inverse perovskite Sc3InN by r²SCAN → highest mode slope 8.4 cm-1/GPa, highest mode Gruneisen parameter 1.99, least Gruneisen parameter of modes from 50 cm-1 0.9, bulk modulus 113 GPa
Zn2MoO4(TeO3) (space group P21), at T = 300 K by r²SCAN → frequency below which heat is carried (50%) 37 cm-1, frequency below which heat is carried (90%) 145 cm-1